reaction 5 MoH2Cp2(g) + Si3H8(g) → Mo5Si3(s) + 10 CpH(g) + 4 H2(g) / ωB97M(2) with measured sublimation enthalpies and rev-vdW-DF2's formation energy of the solid (remark: the same calculation in ωB97M-V missed its lab check) / ΔH_rxn(298 K): -2.57 eV
platinum dialuminide (Fm-3m), point defect Ga_Pt / PBEsol on r²SCAN geometries (remark: not checked against measurements) / defect formation energy of dissolved Ga, chemical potentials fixed by bulk Ga and bulk Pt: 2.12 eV
wurtzite gallium(III) nitride, Ge_Ga–Ca_Ga center, charge 0, atom: Ge with 4 N at 1.83 to 1.91 Å, part of the defect / r²SCAN / ground-state q_Bader(Ge): 2.02 e
zinc blende gallium(III) arsenide, V_As–Si_Ga center, charge 0, Cs symmetry, local vibrational mode: the highest of 3 / RPBE at r²SCAN's lattice / harmonic mode frequency ω (64-site supercell, Brillouin zone sampled at one point): 315 cm⁻¹
amorphous gallium zinc oxide with an atomic Ga:Zn ratio of 5:1, Zn atom (neighbours O at 1.99, 2.01, 2.04, 2.06 and 2.36 Å; nearest metal Ga at 2.97 Å; 3.09 Å from the defect) at interstitial H (charge +1; as a hydroxyl; nearest metals Ga at 2.4 Å, Ga at 2.4 Å, Ga at 2.5 Å, Ga at 2.9 Å and Zn at 3.1 Å) / HSE06 ΔSCF on r²SCAN geometries (remark: not checked against measurements; a learned potential made the glass; without the cell's charged background, about 0.2 eV higher per unit of positive charge) / Zn 2p core-level binding energy shift relative to the Zn average in the defect-free film: 0.23 eV
cubic gallium(III) antimonide, point defect Pt_Ga / r²SCAN+rVV10 with HSE06 band edges (remark: a charge may not be stable; a further charge may be stable) / minimum stable charge state: -2 e
As2Se3 in the amorphous state, reaction As-As + HCl → As-Cl + H-As of one molecule with one As-As bond, typical homopolar bond of 2.52 Å, target As with 2 Se and 1 As neighbours, departing As with 2 Se and 1 As making 93° and 106° with the bond / r²SCAN+rVV10 (remark: a learned potential made the glass; the highest of 4 saddles) / theoretical HOMO–LUMO gap of the transition-state cell at Γ: 0.75 eV
reaction ScCp3* → Sc(cyclo[CCHCHCHCH])Cp2* + H* on Al/Sc-terminated Al3Sc(111) precovered with 2.5 (Cp) per nm², surface cell area 2.03 nm² / RPBE//rev-vdW-DF2 (remark: the surface itself rearranges; only an estimate, as no saddle converged) / change in apparent activation energy relative to the clean surface, both measured from the gas phase: 0.94 eV
clean Mo(110), C atom (in C14H20HfO; bonded to 2 C and Hf, and to Mo of the surface) of reacted Hf(MeCp)2Me(OMe) (rearranged), surface coverage 0.65 nm⁻² / r²SCAN ΔSCF on r²SCAN+rVV10 geometries (remark: its lab check passed, but had no case like this; other products may be lower) / BE(C 1s) relative to the Fermi edge with single-line experimental calibration: 283.19 eV
MoTe2 (2H polytype, P63/mmc) containing 5.4×10²⁰ Zr atoms per cm³ on 4.17% of its Mo lattice sites, bulk vdW solid, neutral dopant array, undoped-host lattice parameters from r2SCAN+rVV10, site point group mm2, SOC off / r²SCAN on r²SCAN+rVV10 geometries (remark: not checked against measurements; another form is close in energy, and other methods may prefer it; its carriers are neither clearly free nor bound) / E_C(doped) − E_C(undoped) with the host cores aligned: 0.029 eV / spectral weight retained by the conduction band edge: 92 % / Zr share of the CB edge: 0.7 % / CBM exchange splitting ΔE_ex (minority − majority): 0.060 eV
substitutional Mg (Si site) at the (011) twin boundary of NiSi in the MnP structure, GB solute coverage = 1.51 atoms nm⁻² / LAK + Landauer transport (remark: the same calculation in r2SCAN missed its lab check on pure metals' clean boundaries; the solute hardly binds there; the solute's site lies off the boundary plane; may not be converged) / solute-induced increase in specific grain boundary resistance: 0.41 fΩ m² / specific resistance (resistance × area): 2.30 fΩ m² / average reflection probability R: 56.2 % / G/A (Landauer): 0.2449 ×10¹⁵ S/m²
SiO2 on polar-face Al0.25Ga0.75N, Ga atom (bonded to 1 H at 1.88 Å and 4 N at 1.97 to 2.02 Å; bonded to the added H; 3.9 Å into the Al0.25Ga0.75N from the interface at the N face (000-1) of Al0.25Ga0.75N) at interstitial H (charge -1; 4.5 Å into the Al0.25Ga0.75N from the interface at the N face (000-1) of Al0.25Ga0.75N) in a stack / HSE06 ΔSCF (remark: atoms' shifts narrowly missed their lab check; one small model of the interface) / Ga 2p core-level shift (CLS) referenced to the same atom in the defect-free cell: -0.66 eV
hexagonal wurtzite Al0.67Sc0.33N(0001) slab between the Ru-terminated (001) surfaces of two RuAl electrodes shorted together, 8 cation planes thick, ordered alloy with zigzag chains of the rarer cation, CsCl-type RuAl strained to fit the film, abrupt single-domain model, polarized from bottom to top, with one N moved from the film's outermost layer into the electrode at the bottom interface, one per 83 Å², neutral cell, planes counted from the interface that the polarization points away from / r²SCAN+rVV10 (remark: not checked against measurements; the electrode is strained by up to 5.5%) / average Bader charge of the cations in cation plane 1: 2.14 e / average Bader charge of the cations in cation plane 2: 2.23 e / average Bader charge of the cations in cation plane 3: 2.23 e / average Bader charge of the cations in cation plane 4: 2.23 e / average Bader charge of the cations in cation plane 5: 2.23 e / average Bader charge of the cations in cation plane 6: 2.22 e
the third intermediate in the aqueous cleavage of the Si-O bond of SiF3-OZr(OH)3 (a cluster model of a silicate of Zr) by HF, 3 further explicit waters, etchant at 1 mol/L, associative path; at this point: adduct / ωB97M-V/SMD//B3LYP-D4 / WBI of the Si–O bond to the leaving group: 0.49 / charge of the central Si in Knizia's intrinsic atomic orbital scheme: 1.99 e / IAO partial charge of the leaving oxygen atom: -0.84 e
wurtzite ZnO with Zr on 2.08% of the cation sites and compensating vacancies on 2.08% of the cation sites, stress-free, one quasi-random Zn46ZrO48 cell, uniform polarization reversal through the layered hexagonal structure / HSE06 on r²SCAN+rVV10 geometries (remark: not checked against measurements) / energy barrier to polarisation reversal, ΔE_b: 101.8 meV per formula unit
amorphous indium zinc oxide with an atomic In:Zn ratio of 1:5, O atom (bonded to 1 In and 3 Zn; 3.10 Å from the defect) at interstitial H (charge +1; as a hydroxyl; nearest metals Zn at 2.4 Å, Zn at 2.4 Å, Zn at 2.5 Å, Zn at 2.8 Å and Zn at 2.8 Å) / LAK on r²SCAN geometries (remark: such values missed their lab check; a learned potential made the glass) / ¹⁷O QCC (C_Q): 1.40 MHz
clean Ru(0001), band of the rock of CH3 bonded to three Ru (mixed with the torsion of CH3 bonded to three Ru; the higher in wavenumber of 2 such; one mode per cell) at the reacting site after the step SiMe3* → SiMe2* + Me* (earlier: SiMe3(NMe2) dissociates at its bond to NMe2), cell area 1.0 nm² / rev-vdW-DF2 (remark: not checked against measurements; the product may have lower forms) / infrared intensity per cell for polarization perpendicular to the surface: 0.0 km/mol
B substituted for Si at the Ta-terminated WC-type TaN(0001) // Pnma NiSi(010) coincidence interface, 1.42 nm² of interface per solute atom, surface cell ratio 5:19, relative rotation 7.4°, residual TaN strain 3.5% / -3% / r²SCAN (remark: not checked against measurements; an idealized interface, with no sites tried inside the TaN; the host has moments that may be an artifact; the conductor would break within itself first) / surface segregation energy from a substitutional site in bulk NiSi to the TaN fracture surface (negative if favorable): -0.99 eV
N2O on bare TiN(111) (Ti termination), molecularly adsorbed at 1.08 per nm² / r²SCAN+rVV10 (remark: the slab's magnetism is unchecked; the slab's magnetism is probably much exaggerated; at best metastable, as a reacted form is lower in r2SCAN+rVV10) / shortest N_ads–Ti_surf bond distance: 2.02 Å / shortest O_ads–Ti_surf bond distance: 2.08 Å / largest change in N–N bond distance upon adsorption: 0.244 Å / largest change in d(N–O) from the free to the adsorbed molecule: 0.196 Å
anatase TiO2 (I41/amd), Mg on Ti's site next to N on O's site, charge 0, spin 1/2, about Cs symmetry, nucleus: N with 1 O at 1.36 Å and 2 Ti at 1.95 to 2.02 Å, part of the defect and with the most spin / PBEsol on HSE06 geometries / isotropic part of the nitrogen-14 hyperfine tensor: 13.7 MHz / dipolar hyperfine coupling T of ¹⁴N (A∥ = A_iso + 2T): 30.9 MHz / site spin magnetisation (Voronoi-cell integration): 0.598 electrons
IrAl3 (P63/mmc), Na3As-type structure, in tension along [2-1-10], other stresses relaxed / PBEsol (remark: the same calculation in r2SCAN missed its lab check; in r2SCAN an instability sets in before the peak) / tensile σ_ideal (first true-stress peak): 21.3 GPa
monoclinic-phase ZrO2 (-111), bare prior to replacing O with 2 F (6.8 per square nanometre), recoil ejection of ZrF from the surface, collective outward-normal kick to ZrF including bridging ligands, 4 Zr-O, 3 Zr-F and 1 F-Zr surface bonds, Zr 2.95 Å below the highest atom, 1.33 nm² cell, 0 K / r²SCAN molecular dynamics (remark: not checked against measurements) / estimated asymptotic outward kinetic energy of ZrF2O for an initial recoil energy of 14.42 eV: 1.21 eV / estimated asymptotic outward kinetic energy of ZrF2O for an initial recoil energy of 16.89 eV: 3.18 eV / estimated asymptotic outward kinetic energy of ZrF2O for an initial recoil energy of 28.15 eV: 12.71 eV
α-germanium, point defect Be_Ge, lowest-energy configuration for each charge state / r²SCAN / relaxation volume ΔV_rel of the -2 charge state, Fermi energy at the valence band edge: -10.1 Å3 / relaxation volume in charge state -2 with the Fermi level at the conduction band minimum: -25.0 Å3 / change in formation energy per unit tensile biaxial strain in the (001) plane for charge state -2 with the Fermi level at the valence band maximum: 59 meV/% / linear coefficient of E_f(ε) for uniaxial stress in the [110] direction, ε > 0 in tension, charge state -2, ε_F at the VBM: 29 meV/%
bare Co(0001), ordered monolayer of the carboxylic acid C13H23F3O2 (R-COOH → RCOO* + ½ H2, R = 12,12,12-trifluorododecyl), 3.81 molecules per nm², 1 per cell / BEEF-vdW on rev-vdW-DF2 geometries (remark: not checked against measurements; uncertain by about 0.2 μB) / ΔM_spin of the FM slab upon adsorption: 0.0 μB per molecule